Calculated properties

A neutral Pd vacancy (site 4 of 7) in Pd14CuBi in Amm2 (32-atom cell) was studied in r²SCAN, where its mean outward displacement of first-shell atoms from the defect site equals -0.029 Å and its displacement d<sub>max</sub> of the most displaced host atom equals 0.088 Å.